Computed values

r2SCAN+rVV10 gives the etch reaction HfF4(s) + 4 HNMe2(g) → Hf(NMe2)4(g) + 4 HF(g) of HfF4 (bulk) in C2/c an overall reaction energy per atom removed of 7.50 eV.
r2SCAN+rVV10 gives the reaction Al* + 3 F* + Sn(acac)2(g) → Al vacancy + AlF2(acac)(g) + SnF(acac)(g) at a top Al atom (originally bonded to 3 F and 3 O) on (0001) surface of fluorinated α-Al2O3, 10.2 F atoms/nm² (rebuilt surface, 1.37 nm² simulation cell) (remark: this method missed its lab check on which materials etch; the starting site has a lower form; the surface has many rebuilt forms, and lower ones may exist) an overall reaction energy per atom removed of 3.30 eV.